Simulation summary

| Compound | Symmetry | System | Functional | Result |
|---|---|---|---|---|
| RuCu3Al4 | P4/mmm, no. 123 | - | DFT-PBEsol | lowest Γ-point phonon frequency excluding acoustic modes (imaginary reported as negative) 98.65 cm-1 |
| SnPb3F4Br4 | Cm | +0.8% uniaxial strain along [010] | rVV10 | E_strain 0.273 meV per atom; uniaxial tensile stress (negative in compression) 0.411 GPa |